DFT results

When ordered InGa<sub>0.5</sub>Al<sub>0.5</sub>O<sub>3</sub> [P-6m2] (+1% biaxial strain in the (0001) plane) is calculated with PBEsol, the elastic strain energy is 2.104 meV atom⁻¹ and the average in-plane stress (σ<sub>xx</sub> + σ<sub>yy</sub>)/2 (tensile > 0) is 3.016 GPa.

When Bi1 Fe2 O6 Sc1 [R3] (-3% biaxial strain in the (0001) plane) is calculated with MACE-MPA-0 (machine-learned potential), the elastic strain energy is 19.24 meV atom⁻¹ and the average in-plane stress (σ<sub>xx</sub> + σ<sub>yy</sub>)/2 (tensile > 0) is -8.256 GPa.